O vacancy with added H near the amorphous HfO2/amorphous Al2O3 interface, d_int = 5.5 Å (in a-HfO2, from interface #1)
functional: TASK
remark: one site in one model; a metastable level in HSE06; the passivant doesn't stay bonded at the defect; includes a wider rearrangement of the stack; its depth differs with its charge; the same calculation in HSE06 missed its lab check
Et − Ev (+2/+1), a-HfO2: 1.11 eV